Calculated properties

## amorphous InGaZnO4 (cooled at 270 K/ps), Ga atom (with a share of the trapped electrons; neighbours O at 1.84, 1.91 and 1.95 Å; nearest metal Ga at 2.46 Å; 3.04 Å from the defect) at interstitial H (charge -1; as a hydroxyl; nearest metals Zn at 2.6 Å, In at 2.6 Å, In at 2.7 Å, Ga at 3.0 Å and In at 3.4 Å)
LAK ΔSCF on r²SCAN geometries results
remark: not checked against measurements; a learned potential made the glass; metals trap two of the electrons, and in HSE06 such forms are almost never as stable as charge +1; without the cell's charged background, about 0.2 eV higher per unit of positive charge
Ga 2p chemical shift in binding energy, referenced to the average of all Ga sites in the defect-free film: -0.29 eV